First-principles data

PBEsol ΔSCF on r²SCAN+rVV10 geometries run on MgO with a hydroxylated (111) face carrying bridging OH at an areal density of 13.1 nm⁻², Cl atom (in Cl3Ti; bonded to Ti; accepting an H bond from O; Cl-Ti 2.29 Å; one of 2 alike) of the adsorbed product of the step O-H* + TiCl4 → O-TiCl3* + HCl, coverage 1.09 × 10¹⁴ cm⁻² (remark: not checked against measurements; the product may have lower forms) finished: ΔBE(Cl 2p3/2) vs. Cl bonded to Ti in TiCl4(g) = -4.92 eV
HSE06 ΔSCF on r²SCAN+rVV10 geometries run on amorphous HfO2 surface at a coverage of 6.7 OH per nm², Cl atom (bonded to Al; accepting an H bond from O) of intact adsorbed AlMeCl2, coverage 0.84 × 10¹⁴ cm⁻² (remark: not checked against measurements; one small patch, and a learned potential made the glass; partly dissociated, with a bond stretched by over 18%) finished: core-level Cl 2p3/2 binding-energy shift (relative to Cl bonded to Al in gaseous AlMeCl2) = -2.89 eV
RPBE ΔSCF on r²SCAN+rVV10 geometries run on bare Pt(111) slab, Cl atom (in Cl3MoO; bonded to Mo, and to Pt of the surface; one of 2 alike) of the adsorbed product of the step MoOCl4 → MoOCl3* + Cl*, coverage 0.94 × 10¹⁴ cm⁻² (remark: not checked against measurements; the program warned about the relaxation's electronic state; the product may have lower forms) finished: Cl 2p3/2 binding energy shift relative to Cl bonded to Mo in gas-phase MoOCl4 (work function of the adsorbate-free surface added) = -1.99 eV
r²SCAN ΔSCF on r²SCAN+rVV10 geometries run on clean β-Si3N4(0001) surface, Cl atom (in Cl4Si2; bonded to Si, and to Si of the surface; Cl-Si 2.22 Å, Cl-surface Si 2.33 Å) of reacted Si2Cl6 (split into Cl4Si2 (on N and Si) and 2 × Cl (on Si)), coverage 0.67 × 10¹⁴ cm⁻² (remark: not checked against measurements; the surface is metastable, as it has a lower form; other products may be lower) finished: ΔBE(Cl 2p3/2) vs. Cl bonded to Si in Si2Cl6(g) = -0.40 eV, Cl 2p3/2 BE shift, initial-state part (reference: Cl bonded to Si in gas-phase Si2Cl6) = 1.17 eV, final-state contribution to the Cl 2p3/2 core-level shift relative to Cl bonded to Si in gas-phase Si2Cl6 = -1.57 eV
PBEsol ΔSCF on r²SCAN+rVV10 geometries run on clean GaN(10-10), Cl atom (bonded to Al, and to Ga of the surface; one of 2 alike) of intact adsorbed AlCl3, coverage 1.01 × 10¹⁴ cm⁻² (remark: not checked against measurements; at best metastable, as a reacted form is lower) finished: ΔBE(Cl 2p3/2) vs. Cl bonded to Al in AlCl3(g) = -2.39 eV
HSE06 ΔSCF on r²SCAN+rVV10 geometries run on clean anatase TiO2(101) surface, Cl atom (bonded to Ti, and to Ti of the surface; one of 3 alike) of intact adsorbed TiCl4, coverage 0.86 × 10¹⁴ cm⁻² (remark: not checked against measurements) finished: ΔBE(Cl 2p3/2) vs. Cl bonded to Ti in TiCl4(g) = -2.30 eV
RPBE ΔSCF on r²SCAN+rVV10 geometries run on bare Mo(110) slab, Cl atom (bonded to Si, and to Mo of the surface; one of 2 alike) of intact adsorbed SiCl2, coverage 0.89 × 10¹⁴ cm⁻² (remark: not checked against measurements; at best metastable, as a reacted form is lower) finished: Cl 2p3/2 binding energy shift relative to Cl bonded to Si in gas-phase SiCl2 (work function of the adsorbate-free surface added) = -2.69 eV
PBEsol ΔSCF on r²SCAN+rVV10 geometries run on Ge(100)-(2×1):H with H–Ge–Ge–H dimers, Cl atom (in Cl3Si; bonded to Si; one of 3 alike) of the adsorbed product of the step Ge-H* + SiCl4 → Ge-SiCl3* + HCl, coverage 0.78 × 10¹⁴ cm⁻² (remark: not checked against measurements; the product may have lower forms) finished: ΔBE(Cl 2p3/2) vs. Cl bonded to Si in SiCl4(g) = -2.42 eV
r²SCAN ΔSCF on r²SCAN+rVV10 geometries run on α-cristobalite SiO2(101) slab terminated by 2.4 Me3SiO and 2.4 OH groups per nm² of surface, Cl atom (bonded to In; one of 3 alike) of intact adsorbed InCl3, coverage 0.61 × 10¹⁴ cm⁻² (remark: not checked against measurements; one of several forms of this termination) finished: ΔBE(Cl 2p3/2) vs. Cl bonded to In in InCl3(g) = -1.92 eV, Cl 2p3/2 BE shift, initial-state part (reference: Cl bonded to In in gas-phase InCl3) = -1.10 eV, final-state contribution to the Cl 2p3/2 core-level shift relative to Cl bonded to In in gas-phase InCl3 = -0.82 eV
HSE06 ΔSCF on r²SCAN+rVV10 geometries run on bare β-Ga2O3(010), Cl atom (bonded to 2 Ga of the surface; one of 2 alike) of reacted SiCl4 (split into Cl2Si (on O) and 2 × Cl (on Ga)), coverage 0.73 per nm² (remark: not checked against measurements; the surface is metastable, as it has a lower form; other products may be lower) finished: ΔBE(Cl 2p3/2) vs. Cl bonded to Si in SiCl4(g) = -1.29 eV